Calculated properties

tetragonal SrTiO3 [I4/mcm], Au on Ti's site, charge 0, spin 1/2, about C1 symmetry, nucleus: Sr with 12 O at 2.62 to 2.97 Å, 3.38 Å from the atom with the most spin | DD-PBE0 on HSE06 geometries (remark: this charge is never the stable one; some of the distortion may be the host's own; the isotropic part lacks core polarization) | ⁸⁷Sr Fermi contact constant a 0.69 MHz | ⁸⁷Sr anisotropic hyperfine coupling b (A∥ = a + 2b) -0.02 MHz
GaN(0001) with 75 % F coverage relative to top-layer Ga, ligand transfer F* + Hacac → acac* + HF, which hands acac to a top Ga atom (originally bonded to 3 N and 3 F), 1.40 nm² slab cell | r2SCAN+rVV10 (remark: not checked against measurements; other bonds change too; the polar slab has an unscreened field) | E_rxn, isolated reactants to isolated products -1.61 eV | reaction energy before product desorption, relative to the separated reactants -3.00 eV | desorption energy of the product molecule 1.39 eV
interstitial oxygen in the subsurface region of TiN(100), least strongly bound atom of the O adlayer (9.8 nm⁻², 7 per cell), lowest-energy site at a depth of 2.15 to 4.3 Å, other adatoms remaining on the surface | rev-vdW-DF2 (remark: this method missed its lab check on pure metals; metastable, as a structure with a displaced host atom lies over 1 eV lower; reference state: metastable, as a structure with a displaced host atom lies over 1 eV lower) | E_rel with respect to O_ads 3.04 eV
clean (111)-oriented Cu₂O surface, C atom (bonded to 2 H, C and S) of intact adsorbed EtSH, at a coverage of 0.81/nm² | r2SCAN+rVV10 (remark: another termination may be more stable; the surface is metastable, as it has a lower form) | d_C-H 1.09 Å | bonded C–C distance 1.52 Å | d_C-S 1.84 Å | perpendicular height above the outermost heavy atom of the adsorbate-free substrate 2.6 Å
intermediate of the gas-phase ligand exchange Rh(EtCp)(chd) + AlCl3 → Rh(chd)Cl + Al(EtCp)Cl2, singlet, with both the old and the new bonds; chd: 1,3-cyclohexadiene | ωB97X-D3(BJ) | Rh–C distance (bond broken in the reaction) 2.40 Å | bond order (Mayer) of the Rh–C bond broken on going from reactants to products 0.68 | Al–Cl distance (bond broken in the reaction) 2.18 Å | bond order (Mayer) of the Al–Cl bond broken on going from reactants to products 0.81 | Rh–Cl distance (bond formed in the reaction) 2.52 Å | Mayer bond order (MBO) of the Rh–Cl bond created during the reaction 0.41
reactant complex (RC) of the protolysis Ta(CH₃)₃Cl₂(g) + HI(g) → Ta(CH₃)₂Cl₂I(g) + CH₄(g), multiplicity: singlet | ωB97X-D3(BJ) | H–C distance (bond formed in the reaction) 3.53 Å | Mayer bond order (MBO) of the H–C bond created during the reaction 0.00
a shorted capacitor of tetragonal (P4mm) BaTiO3 (001) on SrO-ended SrRuO3(001) and under Ag(001), 17 cation planes thick, ending in TiO2, cubic perovskite SrRuO3 and fcc Ag strained to fit the film, abrupt single-domain model, polarized away from the top interface, reached by spontaneous reversal from the opposite polarity | r2SCAN+rVV10 (remark: not checked against measurements; sensitive to spin; carriers spilled into the film in r2SCAN+rVV10, so barriers and fields reflect a pinned band edge, not the interface) | electric field in the film perpendicular to the interfaces (positive in the polarisation direction) 0.5 MV/cm
monoclinic ZrO2 [P21/c], Ge on Zr's site next to a vacancy of O, charge +1, spin 1/2, on the O site with 3 Zr at a mean 2.09 Å, about C1 symmetry, nucleus: O with 1 Ge at 1.82 Å and 2 Zr at 2.07 to 2.18 Å, 1.82 Å from the atom with the most spin | PBEsol on HSE06 geometries (remark: this charge is never the stable one) | isotropic hyperfine interaction with the oxygen-17 nucleus -38.2 MHz | ¹⁷O dipolar hyperfine coupling T (A∥ = a_iso + 2T) -11.6 MHz | nuclear quadrupole coupling constant of ¹⁷O -3.60 MHz | ∫(ρ↑ − ρ↓) dV over the atom's Voronoi cell 0.076 electrons
the reaction Rh(acac)(CO)2(g) + 1/2 CH3OH(g) → Rh(s) + Hacac(g) + 1/2 HCHO(g) + 2 CO(g), Hacac: acetylacetone (enol), acac: acetylacetonate | ωB97M-V with measured sublimation enthalpies (remark: this method missed its lab check) | 298 K reaction enthalpy 0.47 eV
amorphous In-Ga oxide (In:Ga = 2:1), O atom (bonded to 3 In and 1 Ga; 3.92 Å from the defect) at interstitial H (charge -1; as a hydroxyl; nearest metals Ga at 2.5 Å, In at 2.6 Å, In at 2.7 Å, Ga at 2.8 Å and In at 3.5 Å) | HSE06 on r2SCAN geometries (remark: such values missed their lab check; a learned potential made the glass; it may ionize in a larger cell; metals trap two of the electrons, and in HSE06 such forms are almost never as stable as charge +1) | C_Q(¹⁷O) -2.42 MHz
SiH₃ on IrSi(011) (axes b < a < c), Si termination, precovered with 7.6 Si per nm², slab cell with a surface area of 1.57 nm² | optB88-vdW//rev-vdW-DF2 (remark: the same calculation in rev-vdW-DF2 missed its lab check on clean surfaces) | formation energy (reference species: SiH₄(g), H₂(g)) -0.72 eV
gaseous WH, name: tungsten monohydride | binary-encounter-Bethe (BEB) theory on G0W0 levels//ωB97X-D3(BJ) (remark: not checked against measurements) | maximum total electron-impact ionization cross section 8.11 Å² | electron ionization (EI) cross-section peak energy 54 eV
ferroelectric o-phase (Pca21) ZrO₂ (001) layer between two grounded Mo (110) contacts, 8 cation planes thick, bcc Mo strained to fit the film, abrupt single-domain model, polarization counted from cubic fluorite, with 1/2 O added for each outermost cation at its top interface, polarized away from the top interface | PBEsol on r2SCAN+rVV10 geometries (remark: not checked against measurements; includes any change in the interface's reconstruction) | uncorrected oxygen incorporation energy at the stoichiometric interface with respect to O₂ at 0 K -3.95 eV per O added
Ge(110) covered with hydrogen except at the reacting site, band of the bend of GeH bonded to three Ge (4 modes per cell) at the reacting site after the step B2H6(g) → BH3* + BH3(g) (at two bonded surface atoms (bare Ge and bare Ge)), 1.4 nm² per periodic cell | r2SCAN+rVV10 (remark: the product may have lower forms) | lowest harmonic frequency in the band 562 cm⁻¹ | position of the band's highest-lying mode in the harmonic approximation 587 cm⁻¹
amorphous In-Ga-Zn-O (In:Ga:Zn = 1:3:6), O atom (bonded to 1 Ga and 3 Zn at 1.82 to 2.41 Å), melt-quench model no. 8, without defects | r²SCAN (remark: such values missed their lab check; a learned potential made the glass) | C_Q(¹⁷O) 3.57 MHz | electric field gradient asymmetry parameter 0.76
amorphous In-Ga-Zn-O (In:Ga:Zn = 2:3:1), In atom (bonded to 5 O; 3.96 Å from the defect) at an O vacancy holding one H (charge +1; as H on metal; the missing O was bonded to 3 In and 1 Ga; nearest metals In at 2.3 Å, In at 2.4 Å, Ga at 2.4 Å, In at 2.5 Å and Ga at 2.8 Å) | r²SCAN (remark: not checked against measurements; a learned potential made the glass; without the cell's charged background, about 0.2 eV higher per unit of positive charge; with the core hole its sign may differ) | initial-state chemical shift of the In 1s binding energy from its mean in the defect-free film 0.27 eV | In 1s binding energy shift in the initial-state approximation, relative to the same atom without the defect 0.03 eV